Computed values

Q: What does r2SCAN give for Ag$_{2}$CdGeS$_{4}$ [I$\bar{4}$] (+2.25% biaxial strain in the (001) plane) (remark: without LO-TO splitting)?
A: The highest Γ-point phonon frequency is 366 cm^-1.

Task: estimate the PET-OMAD-S (machine-learned potential) result for Ga$_{4}$BP$_{4}$Sb [R3m] (at 12 GPa) (remark: without LO-TO splitting).
Answer: highest Γ-point phonon frequency 600 cm^-1

Task: estimate the HSE06 result for LaCo$_{2}$Sn$_{2}$B [P4/mmm] (remark: without LO-TO splitting).
Answer: highest Γ-point phonon frequency 468 cm^-1

Q: What does rVV10 give for Cu$_{2}$TeBr$_{6}$ [R$\bar{3}$] (-2.4% uniaxial strain along [1-100]) (remark: without LO-TO splitting)?
A: The highest Γ-point phonon frequency is 201 cm^-1.